Calculated properties

Calculations on CaMg2In9 [P4/mmm] with r²SCAN yield a ħω_p of 6.97 eV, a root-mean-square Fermi velocity of 10.4 ×10⁵ m/s, a product of resistivity and mean free path of 11.2 ×10⁻¹⁶ Ω m², a smallest principal plasma frequency of 6.42 eV, an ωp,max of 7.23 eV and a ρ × λ (best axis) of 10.6 ×10⁻¹⁶ Ω m².
Calculations on ScZrRu2 [Fm-3m] with r²SCAN yield a reflectance at a wavelength of 450 nm of 45 %, a reflectance at a wavelength of 550 nm of 49 %, a reflectance at a wavelength of 633 nm of 51 % and a reflectance at a wavelength of 650 nm of 52 %.
Calculations on BaTeF6 [P21/c] with r²SCAN yield a rate of change of the band gap with pressure of -62.8 meV/GPa, a calculated dE_g/d ln V of 2.12 eV, a calculated volume deformation potential of the minimum direct band gap of 2.12 eV and a K of 33.8 GPa.
With r²SCAN, we obtain for Ce3Ni6Si2 [Im-3m] a number of electrons in occupied 5d states per Ce atom of 2.7, a centroid of the occupied Ce 5d PDOS (EF = 0) of -2.63 eV, a number of electrons in occupied 4f states per Ce atom of 1.1, a centroid of the occupied Ce 4f PDOS (EF = 0) of -0.86 eV, a number of electrons in occupied 3d states per Ni atom of 8.8 and a centroid of the occupied Ni 3d PDOS (EF = 0) of -2.17 eV.
Calculations on NaPuAs2O7 [P1] with r²SCAN yield a shortest As–O bond length of 1.67 angstrom, a shortest Pu–O bond length of 1.81 angstrom and a shortest Na–O bond length of 2.28 angstrom.
With HSE, we obtain for TiTa3(PO4)6 [P1] a calculated Eg of 2.07 eV.
With r²SCAN, we obtain for Nb2Ru5ZnB2 [P4/mbm] an interband ε2 at 3 eV of 24 and an interband ε2 at 5 eV of 12.
With r²SCAN, we obtain for AgCm3SnS7 [P63] an E_hull of 6 meV per atom, a cohesive energy per atom of 4.73 eV atom⁻¹, a D_calc of 7.32 g/cc, a total magnetization of 7 μB per formula unit and a ΔHf (incl. SOC) of -1.533 eV atom⁻¹.
Calculations on RaCoCm2S5 [I4/mcm] with r²SCAN yield an ab-plane effective electron mass of 2.1 m0 and a c-axis electron effective mass of 0.54 m0.
Calculations on Y6Bi2SbTe3 [C2/m] with r²SCAN+rVV10 yield a CIELAB lightness of 63, a color coordinate a* of -2, a colour coordinate b* of -4 and a chroma in the CIE L*a*b* colour space of 5.
Calculations on FeNb2Se6 [C2/m] with r²SCAN+rVV10 yield a C11 of 41.9 GPa, a C12 of 11.2 GPa, a C13 of 15.5 GPa, a C22 of 138 GPa, a C23 of 28.7 GPa and a C33 of 139 GPa.
With HSE, we obtain for RbLi2YBr6 [R3] a calculated smallest valence-to-conduction band separation at the same k-point of 5.55 eV, a calculated band gap with SOC of 5.38 eV and a calculated minimum vertical band gap in the presence of SOC of 5.42 eV.